We ran r2SCAN+rVV10 on orthorhombic K3Fe2Se4 in Pnma and found that its net magnetic moment μ is 0.00 Bohr magnetons per atom.
We ran HSE06 on monoclinic SrFeSbO5 in C2/c and found that its volume is 13.8 A^3/atom.
We ran r²SCAN on Zn2InGaO5 in P63/mmc and found that its bulk modulus K is 173 GPa.
When tetragonal Ag2CuTaTe4 in P-42m is calculated with the RPA on formation and cohesion (on r2SCAN's orbitals), the RPA cohesive energy is 3.47 eV per atom and the RPA energy of formation ΔEf is -0.257 eV per atom.
We ran r²SCAN on hexagonal Ti2MnFe3 in P63/mmc and found that its heat of formation is -0.18 eV per atom.
We ran r²SCAN on tetragonal PrFe4B4 in P42/n and found that its mass density is 6.86 g cm⁻³, its ΔE vs. competing phases is 53 meV/atom and its total density of states (TDOS) at EF is 0.43 per eV per atom.
We ran r2SCAN+rVV10 on β-SeO2 in Pmc21 and found that its net magnetic moment μ is 0.00 Bohr magnetons per atom.
When tetragonal MgCoGa in P4122 is calculated with r²SCAN, the heat of formation is -0.18 eV per atom.